Calculated properties

| formula | space group | case | method | result | lab value |
|---|---|---|---|---|---|
| HgBO₂ | P-1, no. 2 | - | r²SCAN+rVV10 | formation energy per atom -1.71 eV per atom | - |
| tetragonal cesium azide | - | - | HSE06 | calculated Eg^dir 5.51 eV; crystallographic density Dx 3.21 g/cm^3 | density 3.5 g/cm³ (approximate) |
| FeRu₄Si₃ | I4₁/amd, no. 141 | - | r²SCAN+rVV10 | calculated Eg 0.00 eV | - |
| ZrRuSiAs | P4/nmm, no. 129 | - | r2SCAN | crystallographic density Dx 7.23 g/cm^3; E_coh per atom 5.46 eV per atom; DOS at the Fermi level 0.498 per eV per atom | - |
| SbB₃O₆ | Cc, no. 9 | - | PBE | crystallographic density Dx 1.68 g/cm^3; formation energy with respect to competing phases 15 meV atom⁻¹; E_coh per atom 6.13 eV per atom | - |
| (Br₂)(NH₃)₂ | R-3m, no. 166 | - | HSE06 | calculated Eg^dir 3.62 eV | - |
| CsCuF₄ | I4/mcm, no. 140 | spin polarization neglected | r2SCAN | crystallographic density Dx 3.83 g/cm^3; E_coh per atom 3.49 eV per atom | - |
| BiThTe₂ | P-3m1, no. 164 | - | r²SCAN+rVV10 | formation energy per atom -0.98 eV per atom | - |